With r2SCAN, we obtain for SnGeSi2O8 (P3m1) (remark: doubtful) a hole conductivity effective mass (directional harmonic mean) of 2.438 m0.
With r2SCAN, we obtain for zircon lutetium orthovanadate (+1.5% uniaxial strain along [001]) a hole conductivity effective mass (directional harmonic mean) of 5.727 m0, a strain energy of 2.314 meV/atom and a uniaxial stress σ (positive in tension) of 3.820 GPa.
Calculations on ordered Ge0.25Si0.75O2 (No. 115) with PBEsol (remark: doubtful) yield a hole conductivity effective mass (directional harmonic mean) of 1.897 m0.
With GLLB-SC, we obtain for ScGe2SbTe5 (No. 156) a hole conductivity effective mass (directional harmonic mean) of 0.133 m0.
With PBE+D3(BJ), we obtain for In2Ga2SSe3 (No. 156) (-3% biaxial strain in the (0001) plane) a hole conductivity effective mass (directional harmonic mean) of 0.434 m0, a strain energy of 15.22 meV/atom and an avg. in-plane stress (+ = tension) of -3.175 GPa.
With PBEsol, we obtain for Ba2SrTi3O9 (No. 65) (at 10 GPa) (remark: doubtful) a hole conductivity effective mass (directional harmonic mean) of 1.091 m0.
With PBE, we obtain for YScGaN3 (P3m1) a hole conductivity effective mass (directional harmonic mean) of 0.653 m0.
With LAK, we obtain for MgGeO2 (No. 99) a hole conductivity effective mass (directional harmonic mean) of 1.614 m0.
With LDA, we obtain for InGa3Se3S (P3m1) (at 4.5 GPa) a hole conductivity effective mass (directional harmonic mean) of 0.165 m0.
Calculations on 2H-silicon carbide (No. 186) (-0.8% biaxial strain in the (10-10) plane) with PBE yield a hole conductivity effective mass (directional harmonic mean) of 0.723 m0. As measured, unstrained SiC (4H, P63mc) has a hole mass of 1 m_e (300 K).
With r2SCAN, we obtain for ordered Hf0.5Zr0.5O2 (No. 115) (at 2 GPa) (remark: doubtful) a hole conductivity effective mass (directional harmonic mean) of 1.614 m0.
Calculations on ordered Hg0.5Zn0.5S (No. 156) with PBE yield a hole conductivity effective mass (directional harmonic mean) of 0.209 m0.